SevenNet-l3i5 (machine-learned potential) gives hexagonal Pd₃V (P6₃/mmc) a formation energy from the elements of -0.25 eV/atom.
r²SCAN+SOC predicts that hexagonal HfLaGe₃ (P6₃/mmc) (remark: doubtful: it includes the strain energy of another functional's geometry) has a formation energy from the elements of -0.76 eV/atom.
rVV10 predicts that cubic Zn₃Zr₃N (Fd3̄m) (remark: doubtful: it includes the strain energy of another functional's geometry) has a formation energy from the elements of -0.76 eV/atom.
r²SCAN predicts that zeta-Sn₃Cu₁₀ (P6₃/m) has a formation energy from the elements of 0.03 eV/atom.